DFT results

Task: estimate the PBEsol ΔSCF on r2SCAN+rVV10 geometries result for a surface Ge atom (bonded to 3 Ge, and to Si of the adsorbate; 0.1 Å above the adsorbate-free surface's top heavy atom) beside the adsorbed product of the step Ge-H* + SiH2(NEt2)2 → Ge-SiH2(NEt2)* + HNEt2 on hydrogen-passivated Ge(100)-2×1 surface with a single H on every dimer atom (adsorbate coverage of 0.78 per nm²) (remark: its lab check passed, but had no case like this; a 3p hole stands in for the 3d one; the product may have lower forms).
Answer: Ge 3d5/2 core ionization energy (relative to the vacuum level of the surface with no adsorbate, calibrated using one experimental peak) 33.56 eV and germanium 3d5/2 core-electron binding energy shift (ΔCEBE) from the same level in the substrate -0.15 eV